Computed values

| Compound | Space group | System | Method | Result |
|---|---|---|---|---|
| NbV2Mo | P4/mmm | neutral Nb-on-Mo antisite, 32-atom cell | DFT (r2SCAN) | density of states within about 0.4 eV of the Fermi energy 1.276 states/eV per atom |
| Ca2Mg5As3N2 | I4/mmm, #139 | - | DFT (r2SCAN) | density of states within about 0.4 eV of the Fermi energy 0.475 states/eV per atom |
| Ta4Co7IrAl4 | Fd-3m | far pair | DFT (r2SCAN) | density of states within about 0.4 eV of the Fermi energy 0.190 states/eV per atom; spin polarization ratio near the Fermi energy 97.95 %; cell spin magnetic moment 16 Bohr magnetons; maximum spin magnetic moment on a single atom 1.300 Bohr magnetons |
| cubic ReO3 | - | Se_O, 1 in 24 | DFT (PBEsol) | density of states within about 0.4 eV of the Fermi energy 0.277 states/eV per atom |
| intermetallic Mg6In8Ga | R-3, #148 | neutral V_In (next to 1 Ga, 7 In and 5 Mg), 30-atom cell | DFT (r2SCAN) | density of states within about 0.4 eV of the Fermi energy 0.386 states/eV per atom |
| Pd2ZrSi2 | I4/mmm | - | AM05 | density of states within about 0.4 eV of the Fermi energy 0.512 states/eV per atom |
| Pt8AgAu | P2/m | - | vdW-DF-cx | density of states within about 0.4 eV of the Fermi energy 1.242 states/eV per atom |
| epsilon-Ti2N | P4_2/mnm, #136 | - | optB86b-vdW | density of states within about 0.4 eV of the Fermi energy 0.523 states/eV per atom |
| intermetallic Mg2TiPd9 | P4/mmm, #123 | - | DFT (r2SCAN) | density of states within about 0.4 eV of the Fermi energy 0.797 states/eV per atom |
| barium iridium oxide (Ba2IrO4) | I4/mmm, #139 | Cd_Ir, 1 in 5 | HSEsol | density of states within about 0.4 eV of the Fermi energy 0.275 states/eV per atom |
| Fe2CoPt3Ni2 | Pmmm | neutral Ni vacancy (next to 4 Co, 4 Fe and 4 Pt), 32-atom cell | DFT (PBEsol) | density of states within about 0.4 eV of the Fermi energy 0.843 states/eV per atom; spin polarization ratio near the Fermi energy -37.53 %; cell spin magnetic moment 40.55 Bohr magnetons; maximum spin magnetic moment on a single atom 3.072 Bohr magnetons |
| Hf3PdNi2Al3 | P-62m | - | hybrid DFT (HSE06) | density of states within about 0.4 eV of the Fermi energy 0.297 states/eV per atom |